C<sub>10</sub>H<sub>4</sub>Cl<sub>4</sub>N<sub>2</sub>O<sub>2</sub> in C2/c, at 1.5 GPa; HSE06+D3(BJ); computed bandgap 3.50 eV
Sr<sub>6</sub>TeS<sub>4</sub>Se in C2/m, at 1 GPa; Hartree-Fock; computed bandgap 8.69 eV
GaB<sub>5</sub>N<sub>3</sub>Sb<sub>3</sub> in Cm; hybrid DFT (HSE06); computed bandgap 0.00 eV
Ta2RuC in P63/mmc, at 15 GPa; r²SCAN+SOC; computed bandgap 0.00 eV
NiCrF<sub>6</sub> in R-3, (0001) biaxial strain, ε<sub>∥</sub> = -3%, ε<sub>⊥</sub> = 0; r²SCAN0; computed bandgap 3.65 eV
Ge<sub>2</sub>H<sub>12</sub>B<sub>2</sub>N<sub>2</sub> in P2<sub>1</sub>/c, at 3 GPa; hybrid DFT (HSE06); computed bandgap 4.53 eV
HfSn<sub>2</sub>SiO<sub>6</sub> in R3; hybrid DFT (HSE06); computed bandgap 2.80 eV
L10 PtCo in P4/mmm; PBEsol+SOC (remark: not the ground state); computed bandgap 0.00 eV [experimental value: PtCo (phase not stated): band gap 0 eV (metallic, no gap)]
NiMnBaP<sub>2</sub> in I-4m2; M06-SX; computed bandgap 0.00 eV
C<sub>14</sub>H<sub>8</sub>Se<sub>2</sub> in P2<sub>1</sub>/c, at 1.5 GPa; GW (G0W0@PBE); computed bandgap 3.88 eV
PbAlFe<sub>14</sub> in Cmmm; HSE12; computed bandgap 0.00 eV
Ru<sub>3</sub>Nb in I4/mmm, lattice parameters set to NbAl<sub>3</sub> values; DFT-PBEsol; computed bandgap 0.00 eV [experimental value: unstrained Ru3Nb (phase not stated): band gap 0 eV (a metal, no gap)]